First-principles data

According to r2SCAN, Hf$_5$S$_8$ (R$\bar{3}$m) has a wavelength of the reflectance dip of 550 nm and a dip reflectivity R$_{dip}$ of 13 %.

At the r2SCAN level, HfMgPdPt (F$\bar{4}$3m) shows a wavelength of the reflectance dip of 420 nm and a dip reflectivity R$_{dip}$ of 31 %.

At the r2SCAN level, AgAl$_2$Zn (C2/m) shows a wavelength of the reflectance dip of 530 nm and a dip reflectivity R$_{dip}$ of 74 %.

According to r2SCAN, AsCHfV (P$\bar{3}$m1) has a wavelength of the reflectance dip of 410 nm and a dip reflectivity R$_{dip}$ of 39 %.

According to r2SCAN, Sc3NiCu2 (Cmmm) has a wavelength of the reflectance dip of 480 nm and a dip reflectivity R$_{dip}$ of 33 %.

According to r²SCAN+rVV10, AuSn$_5$Te$_4$ (I4/mmm) has a wavelength of the reflectance dip of 550 nm and a dip reflectivity R$_{dip}$ of 67 %.

At the r2SCAN level, BaPdPtZn (R3m) shows a wavelength of the reflectance dip of 540 nm and a dip reflectivity R$_{dip}$ of 41 %.

At the r2SCAN level, CaIr2Zn4 (I4/mmm) shows a wavelength of the reflectance dip of 440 nm and a dip reflectivity R$_{dip}$ of 36 %.

At the r2SCAN level, CaIn$_2$N$_2$ (R$\bar{3}$m) shows a wavelength of the reflectance dip of 440 nm and a dip reflectivity R$_{dip}$ of 28 %.

At the r2SCAN level, LaPd3Ge (Cmcm) shows a wavelength of the reflectance dip of 510 nm and a dip reflectivity R$_{dip}$ of 46 %.

At the r2SCAN level, Ba3LaO4 (I4/mmm) shows a wavelength of the reflectance dip of 660 nm and a dip reflectivity R$_{dip}$ of 1 %.

At the r2SCAN level, Fe2Rh (I4/mmm) shows a wavelength of the reflectance dip of 410 nm and a dip reflectivity R$_{dip}$ of 55 %.

At the r2SCAN level, Pt$_3$ZnZr$_2$ (P4mm) shows a wavelength of the reflectance dip of 700 nm and a dip reflectivity R$_{dip}$ of 43 %.

At the r2SCAN level, CsCl-type HgLi shows a wavelength of the reflectance dip of 650 nm and a dip reflectivity R$_{dip}$ of 73 %.

At the r2SCAN level, AgMg$_3$Ni$_2$ (P4/mmm) shows a wavelength of the reflectance dip of 520 nm and a dip reflectivity R$_{dip}$ of 53 %.

According to r2SCAN, Li3CuP3 (C2/m) has a wavelength of the reflectance dip of 720 nm and a dip reflectivity R$_{dip}$ of 20 %.